| crystal | space group | case | functional | remark | ⁹¹Zr quadrupole coupling constant CQ [MHz] |
|---|---|---|---|---|---|
| monoclinic zirconia | P2_1/c | defect pair of a Ge atom occupying a Zr lattice site and a Ga atom occupying a Zr lattice site (Ge_Zr–Ga_Zr), charge 0, spin 1/2, about C1 symmetry, nucleus: Zr with 7 O at 2.02 to 2.37 Å, 2.37 Å from the atom with the most spin | DD-PBE0 on HSE06 geometries | a lower, rearranged state exists; the sign means little, as η is near 1 | -49.3 |